Calculations on CsIBr<sub>6</sub> (space group No. 2) (initialized in the P1 phase) with r2SCAN yield a formation energy of -0.76 eV/atom.
With HSE06, we obtain for Hf2Sn (space group I4/mcm) a formation energy of -0.37 eV/atom.
Calculations on Fe<sub>5</sub>Sn (space group No. 12) (in the ferromagnetic phase) with PBEsol yield a formation energy of 0.03 eV/atom.
Calculations on Co<sub>2</sub>AuSn (space group No. 123) with MACE-MPA-0 (machine-learned potential) yield a formation energy of 0.15 eV/atom.
Calculations on La8O8Te3S (space group P4/mmm) with PBEsol yield a formation energy of -3.09 eV/atom.
Calculations on CdTa2Mo (space group P4/mmm) with LAK yield a formation energy of 0.11 eV/atom.
With mBEEF, we obtain for PNO<sub>2</sub>H<sub>6</sub> (space group No. 12) (remark: doubtful: it includes the strain energy of another functional's geometry) a formation energy of 0.47 eV/atom. In the lab, PNO2H6 (Cmme) shows a formation enthalpy of -180 kcal/mol (298 K).
Calculations on Mg2Pd6B (space group Fm-3m) with HSE06 (remark: doubtful: it includes the strain energy of another functional's geometry) yield a formation energy of -0.75 eV/atom.
Calculations on Na2SnBr4 (space group Cmmm) with SCAN+rVV10 yield a formation energy of -1.50 eV/atom.
Calculations on Ba2AgCuTe2F2 (space group P-4m2) with LDA (remark: doubtful: it includes the strain energy of another functional's geometry) yield a formation energy of -1.98 eV/atom.
With rVV10, we obtain for SnH<sub>3</sub>Br (space group No. 36) a formation energy of -0.08 eV/atom.
Calculations on AgZnTe<sub>2</sub> (space group No. 122) with PBEsol yield a formation energy of -0.12 eV/atom.
Calculations on Mn6Co7 (space group R-3m) with SevenNet-l3i5 (machine-learned potential) yield a formation energy of 0.09 eV/atom.
With r2SCAN, we obtain for Cu<sub>4</sub>InSn<sub>2</sub>Sb (space group No. 139) a formation energy of 0.25 eV/atom.
With HSE06, we obtain for WRuCu (space group No. 107) (remark: doubtful: it includes the strain energy of another functional's geometry) a formation energy of 0.21 eV/atom.
Calculations on CdSiSbAs (space group No. 24) with PBEsol yield a formation energy of 0.02 eV/atom.
Calculations on PtSe2 (space group R-3m) with LDA yield a formation energy of -0.37 eV/atom.
Calculations on CoRu<sub>7</sub> (space group No. 225) with PBEsol yield a formation energy of 0.14 eV/atom.
With MACE-MPA-0 (machine-learned potential), we obtain for W2NbSe6 (space group Cm) (remark: doubtful: it includes the strain energy of another functional's geometry) a formation energy of -0.66 eV/atom.
Calculations on Hf<sub>4</sub>VSSe<sub>9</sub> (space group No. 156) with vdW-DF2 (remark: doubtful: it includes the strain energy of another functional's geometry) yield a formation energy of -1.20 eV/atom.
Calculations on a sheet of HfSn<sub>2</sub>S<sub>6</sub> with r2SCAN yield a formation energy of -0.89 eV/atom.
With r2SCAN, we obtain for Cr<sub>2</sub>P<sub>2</sub>O<sub>7</sub> (space group No. 14) a formation energy of -2.29 eV/atom.
With r2SCAN, we obtain for B<sub>3</sub>Al<sub>4</sub>As<sub>6</sub>Sb (space group No. 44) a formation energy of -0.14 eV/atom.
With r2SCAN, we obtain for TiMoNiAl<sub>5</sub> (space group No. 3) a formation energy of -0.36 eV/atom.
Calculations on TaCr<sub>2</sub>C (space group No. 65) with RPA@r²SCAN (remark: doubtful: it includes the strain energy of another functional's geometry) yield a formation energy of -0.16 eV/atom.
With r²SCAN+rVV10, we obtain for HfNbS<sub>2</sub>Te<sub>2</sub> (space group No. 156) a formation energy of -1.11 eV/atom.
Calculations on CaMgSb (space group No. 139) with r²SCAN+rVV10 (remark: doubtful: it includes the strain energy of another functional's geometry) yield a formation energy of -0.86 eV/atom.
With PBEsol, we obtain for Co<sub>7</sub>RhNi<sub>2</sub> (space group No. 156) a formation energy of 0.04 eV/atom.
With LAK, we obtain for LuYAl6 (space group P4/mmm, no. 123) (remark: doubtful: it includes the strain energy of another functional's geometry) a formation energy of -0.42 eV/atom.
Calculations on Mn6SSe4Te (space group P3m1) with PBEsol yield a formation energy of -0.14 eV/atom.
Calculations on Co<sub>2</sub>Sn<sub>3</sub> (space group No. 164) with r2SCAN yield a formation energy of 0.15 eV/atom.
With rev-vdW-DF2, we obtain for ordered In<sub>0.25</sub>Ga<sub>0.75</sub>BSe<sub>2</sub> (space group No. 156) a formation energy of -0.11 eV/atom.